Simulation summary

| Crystal | Symmetry | System | Functional | Result |
|---|---|---|---|---|
| δ′-strontium metasilicate | #14 | hydrogen interstitial defect (H_i) | HSE06 | (1+/1-) charge transition level above the VBM 4.42 eV; (1+/1-) charge transition level below the CBM 2.09 eV |
| monoclinic GaSr2GeN | #11 | substitutional oxygen on the nitrogen site (O_N) | HSE06 | (1+/0) charge transition level above the VBM 0.47 eV; (1+/0) charge transition level below the CBM 0.02 eV |